Sn9Pb3O16 in C222 by DFT-PBEsol -> mass density 6.620 g/cm3, mean nearest-neighbour distance 2.136 Å, a 12.29 Å, b 12.31 Å, lattice constant c 6.453 Å, mean Pb–neighbor distance (3 nearest neighbors) 2.177 Å